DFT results

* molybdenum (space group #229), interstitial fluorine, ground-state configuration, F adjacent to 4 Mo: DFT (r2SCAN) shortest F-Mo distance 2.03 Å, distance of F from the nearest ideal Mo site 1.76 Å